Calculated properties

scalar-relativistic LDA predicts that the isolated neutral B–La diatomic system (lowest-lying state found, classical elastic scattering, repulsive part of the interaction, vs. relative kinetic energy) (remark: not checked against measurements) has an elastic momentum-transfer cross section Qm at 100 eV of 2.77 Å², an elastic momentum-transfer cross section Qm at 300 eV of 1.55 Å², an elastic momentum-transfer cross section Qm at 1000 eV of 0.721 Å² and an elastic momentum-transfer cross section Qm at 3000 eV of 0.308 Å².